Computed values

compound & symmetry & case & theory & remark & calculated band gap [eV] & experiment \\
\hline
ordered Rb$_{0.5}$K$_{0.5}$CdAs & P$\bar{3}$m1 & on the lattice of RbKCd2P2 & HSE06 & - & 0.75 & - \\
HNa$_{2}$P & I4mm & - & HSE06 & - & 2.23 & - \\
AuFRb$_{2}$ & R$\bar{3}$m & - & r²SCAN+D4 & - & 2.21 & - \\
β-ZrSi & Cmcm & - & vdW-DF2 & - & 0.00 & ZrSi (phase not stated): band gap = 0 eV (metallic, no gap) \\
TeZr$_{3}$ & Pm$\bar{3}$n & - & PBEsol & - & 0.00 & - \\
ordered Mg$_{0.75}$Cd$_{0.25}$O & Imm2 & on the lattice of Mg3ZnO4 & HSE06 & - & 3.63 & - \\
Ba$_{2}$Zn$_{3}$ & R$\bar{3}$m & - & HSE06 & - & 0.00 & - \\
Ba2YAsO6 & Fm-3m & - & SOGGA & - & 3.54 & - \\
Cl$_{4}$MoOTl & C2 & - & r²SCAN+rVV10 & - & 0.77 & - \\
Tl2BiAsTe4 & P2/m & - & PBEsol & - & 0.00 & - \\
N$_{2}$NbTi & I4$_{1}$/amd & - & HSEsol & - & 0.00 & - \\
CdSe$_{3}$Zn$_{2}$ & Cc & - & HSE06 & - & 1.97 & - \\
AlAu$_{3}$GaSb$_{5}$ & R3m & - & PBEsol & - & 0.00 & - \\
In$_{2}$LaO$_{6}$Sc & R$\bar{3}$ & on the lattice of LaAlIn2O6 & DSH & - & 6.05 & - \\
magnesium metastannate & P2$_{1}$/m & - & GW (G₀W₀@r²SCAN) & - & 3.94 & MgSnO3 (phase not stated): optical gap = 3.38 eV (film, direct allowed, spray-deposited from 1:1 Mg:Sn solution, annealed at 500 C, Tauc plot) \\
BrHIIn & R3m & - & HSE06+D3(BJ) & doubtful: it relaxed to a cell whose proportions differ from the given one's by over 8% & 0.53 & - \\
HfInMg$_{2}$ & C2/m & - & HSE12s & - & 0.00 & - \\
ordered Ba$_{0.5}$Sr$_{0.5}$PtO$_{3}$ & Amm2 & on the lattice of BaCaPt2O6 & HSE06 & - & 2.54 & - \\
ordered PdAl$_{0.25}$Ga$_{0.75}$ & Im$\bar{3}$m & - & r²SCAN+rVV10 & - & 0.00 & - \\
La$_{2}$O$_{6}$SrZr & R$\bar{3}$ & - & LDA & - & 3.85 & - \\
CGe$_{3}$Pb$_{4}$ & P$\bar{4}$m2 & -1.5% biaxial strain in the (001) plane & HSEsol & - & 0.00 & - \\
tellurium disulfide & R$\bar{3}$m & +1.2% uniaxial strain along [11-20] & HSE06+D3 & - & 0.70 & - \\
SrHfN2 & P4/nmm & - & ωB97X & - & 7.30 & - \\
SiV$_{5}$ & Cmmm & - & HSE06 & - & 0.00 & - \\
Ca$_{2}$O$_{3}$Zn & P$\bar{3}$m1 & - & BEEF-vdW & - & 2.94 & - \\
Ag$_{2}$InNi$_{3}$ & R$\bar{3}$m & on the lattice of Mg2Ni3In & HSE06 & - & 0.00 & - \\
NbOs$_{3}$Rh$_{6}$Ta$_{2}$ & C2/m & - & HSE06 & - & 0.00 & - \\
Al3N2P & Imm2 & +1.6% biaxial strain in the (001) plane & TASK & - & 0.61 & - \\
ordered CrTe$_{0.75}$Se$_{1.25}$ & R3 & - & HSE06 & - & 0.00 & - \\
BaPdSe & Cmcm & - & HSE06 & doubtful & 0.43 & - \\
Al$_{2}$Se$_{3}$TeZn & P1 & - & rSCAN & - & 2.33 & - \\
MgHg2Zn3Te6 & P3m1 & - & PBEsol & - & 0.31 & - \\